DFT results

## otherwise clean GaAs(001) with the β2(2×4) reconstruction, reaction In(CH3)2* → InCH3* + CH3(g) (desorption of a radical) at a surface As atom at the trench's edge, in-plane supercell area 2.55 nm²
r2SCAN+rVV10 results
remark: the surface rearranged as it relaxed
length of the In-C bond before it breaks: 2.15 Å